Calculated properties

crystal; space group; system; method; remark; result
LaClAt₂; No. 160; (0001) plane strained biaxially by +2%; r2SCAN+D3(BJ); -; "hole mass (harmonic mean over directions) 0.533 m_e; energy relative to the unstrained cell 7.229 meV/atom; mean in-plane stress, positive in tension 1.485 GPa"
Cu₂TeBr₆; No. 148; -; r2SCAN+D3(BJ); doubtful; hole mass (harmonic mean over directions) 2.099 m_e